Computed values

VASP (PBEsol with hybrid band edges) gives zinc-doped GaAs containing 50 mol% GaP, with a dopant concentration of 10^19.3 cm⁻³, after growth in 10^−1 bar of hydrogen at 1000 °C and anion share 0.6 followed by annealing at 475 °C a log₁₀ of the free-hole density n_h in cm⁻³ of 19.30, an acceptor level above the valence band maximum of 0.0337 eV and a supersaturation in energy terms of -0.351 eV.
VASP (PBEsol with hybrid band edges) predicts that Nb-doped WS₂ (10^20.43 cm⁻³) grown at 1100 °C with an anion share of 1 has a log₁₀ of the free-hole density n_h in cm⁻³ of 20.43 and a supersaturation in energy terms of 0.00675 eV.
HSE (33% exact exchange) defect energies in mass action predicts that GaP, doped with 10^18.3 cm⁻³ Zn, grown at 800 °C with anion share 0.5 and 10^−1.5 bar of hydrogen, annealed at 625 °C has a log₁₀ of the free-hole density n_h in cm⁻³ of 18.15 and a supersaturation in energy terms of -0.296 eV.
Our DFT code (r²SCAN) gives CuAlO₂ containing 10^17.5 Mg atoms/cm³, grown at 890 °C, anion richness 0.8 (0 = anion-poor, 1 = anion-rich) and copper share 1 a log₁₀ of the free-hole density n_h in cm⁻³ of 18.72, a base-10 logarithm of the compensating charge per cubic centimeter of 12.62 and a supersaturation in energy terms of -1.26 eV.